| Crystal | Space group | Case | Functional | Remark | Lowest optical phonon frequency at Γ (imaginary shown as negative) [cm-1] |
|---|---|---|---|---|---|
| HfMoN2 | P-6m2 | - | PET-MAD-S 1.6 (machine-learned potential) | - | 131.0 |
| SiGe2P4 | P2_1/m | - | PET-OMAD-S (machine-learned potential) | - | -111.5 |
| ZrN | P63/mmc | - | SevenNet-l3i5 (machine-learned potential) | - | 169.6 |
| ScGa2AlN4 | Cmmm | on the lattice of ScIn2AlN4 | DFT (PBEsol) | - | -211.4 |
| Zr10Pb7 | P-31m | - | PET-OMat-S (machine-learned potential) | - | 56.46 |
| GaS | R-3m | -3% uniaxial strain along [1-100] | PET-MAD-S 1.6+D3(BJ) (machine-learned potential) | - | 74.17 |
| SiGe | Pmma | - | DFT (PBE) | - | 98.79 |
| cubic BaZrO3 | Pm-3m | +2.4% uniaxial strain along [111] | PET-MAD-S 1.6 (machine-learned potential) | - | 81.32 |
| GeSnO3 | Amm2 | at 7.5 GPa | PET-OMat-S (machine-learned potential) | - | -214.8 |
| MoSSe | - | two-dimensional structure, -3% biaxial strain in its plane | r2SCAN meta-GGA | - | 140.5 |
| FeCoPt2 | Fm-3m | - | DFT (PBEsol) | not the ground state | 89.09 |
| TaNi2 | I4/mmm | - | PET-OMat-S (machine-learned potential) | - | 165.6 |
| Ga3AlN4 | P-43m | - | vdW-DF | - | 181.6 |
| Sr3Sc3In2C2 | P-4m2 | - | PET-OMat-S (machine-learned potential) | - | -290.2 |
| PbSn2Se3 | P-3m1 | - | DFT (PBEsol) | - | 42.10 |
| gray antimony (Sb) | - | -0.75% uniaxial strain along [0001] | DFT (PBE) | - | 101.4 |
| cubic indium nitride | - | -3% biaxial strain in the (001) plane | PET-OMAD-S+D3(BJ) (machine-learned potential) | - | 470.6 |
| CaIn2Te4 | I-4 | - | SevenNet-l3i5+D3(BJ) (machine-learned potential) | - | 41.59 |
| PdBi | P6_3/mmc | - | DFT (PBEsol) | - | 92.36 |
| InGaN2 | P3m1 | +2% biaxial strain in the (0001) plane, other dimensions held | DFT (PBE) | - | 108.6 |
| ZrOS | I-4m2 | - | MACE-MPA-0 (machine-learned potential) | - | -315.2 |
| Ca2BiNbO6 | P4/mmm | - | SevenNet-0 (machine-learned potential) | - | -228.1 |
| WZ aluminum arsenide | - | - | revPBE+D3(BJ) | - | 67.14 |
| FeSi-type RuSi | P213 | - | r2SCAN meta-GGA | - | 165.6 |